cesium uranium oxide Cs2UO4 (space group I4/mmm), +0.75% biaxial strain in the (001) plane / r²SCAN / lattice constant a: 4.436 Å / unit cell dimension c: 14.89 Å / density: 6.436 g/cm3 / average distance from each atom to its closest neighbor: 2.358 Å / minimum first-shell distance around Cs: 3.160 Å / maximum first-shell bond length around cesium: 3.226 Å; vs lab value: unstrained Cs2UO4 (K2MgF4 type, I4/mmm): a = 4.38, c = 14.79 Å; unstrained Cs2UO4 (tetragonal, I4/mmm): density = 6.6 g/cm³ (298 K)